Computed values

Crystal  Symmetry  System  Theory  Remark  Result
Rh  I4/mmm  -  LDA  -  DOS within ~0.2 eV of EF 1.442 states/eV per atom; average Fermi velocity 5.405 10⁵ m/s
Cu5W  R32  -  LDA  -  V/N 11.9 A^3/atom
Li2RbKI4  Amm2  -  PBEsol+D3  -  V/N 36.1 A^3/atom
wurtzite aluminum phosphide  P63mc  at 0.5 GPa  PET-MAD-S 1.6 (machine-learned potential)  -  V/N 20.5 A^3/atom
ZnCa3N2O  P4/mmm  -  PBEsol  -  electron effective mass 1.02 mₑ
AlCuLu  P63/mmc  -  HSE06  -  V/N 18.9 A^3/atom
Cd4SSeTe2  P-42m  [001], [100] shear strain component = +6.75%  LDA  -  strain-induced change in total energy 8.791 meV per atom; tangential stress 1.421 GPa
TiP2O6F2  P-3m1  under biaxial strain of +1.5% in the (0001) plane  SevenNet-l3i5+D3(BJ) (machine-learned potential)  -  minimum optical phonon frequency ω_min at the Γ point (imaginary modes negative) 46.98 cm-1
Rh3Ca2As  R-3m  under biaxial strain of +1% in the (0001) plane  PBEsol  -  DOS within ~0.2 eV of EF 0.531 states/eV per atom; strain-induced change in total energy 2.403 meV per atom; average in-plane normal stress (+ tensile, − compressive) 2.161 GPa
SnZnS3  R-3  -  SevenNet-0 (machine-learned potential)  doubtful: it relaxed to a cell whose proportions differ from the given one's by over 8%  Voigt–Reuss–Hill shear modulus 8.83 GPa; E_Hill 23.00 GPa; c11 89.33 GPa; c12 40.13 GPa; c13 2.58 GPa; c33 8.34 GPa
Al2Ga3P2Sb3  R3m  +1% biaxial (0001) strain at constant perpendicular cell length  r2SCAN  without LO-TO splitting  top zone-centre optical mode 380 cm-1
Ti2Pt2GeSn  R3m  -  r2SCAN+D3(BJ)-ATM  -  E_f -0.94 eV per atom
LaSeO3F  P21/m  -  HISS  without LO-TO splitting  top zone-centre optical mode 916 cm-1
B3PAsSb  P3m1  -  HSE06  -  E_f 0.02 eV per atom
VTaSi2  P2/m  -  PBEsol  -  minimum optical phonon frequency ω_min at the Γ point (imaginary modes negative) -85.73 cm-1
CoV2  I4/mcm  fixed Ta2Co cell  PET-OMat-S (machine-learned potential)  -  minimum optical phonon frequency ω_min at the Γ point (imaginary modes negative) -28.40 cm-1